Simulation summary

Yb$_3$Si$_5$(10$\bar{1}$0)/LaAsTe(101) | r2SCAN+rVV10 (remark: this method failed a lab check: work of separation) | work of separation 1.27 J/m²
interface between TiAl(101) and LiYF$_4$(101) | r2SCAN+rVV10 (remark: this method failed a lab check: a work of adhesion's change between two substrates) | work of separation 0.850 J/m² | work of adhesion (at most twice the metal's surface energy) 0.851 J/m² | contact angle 126 degrees
BaO(100)/Nd$_2$O$_2$Te(102) | r2SCAN+rVV10 | work of separation 0.884 J/m² | shortest distance across 2.37 Å | interface dipole -1.30 eV
In(110)/Ni(110), fit 4 | r2SCAN+rVV10 | work of separation 2.83 J/m² | shortest distance across 2.56 Å | contact potential -0.137 eV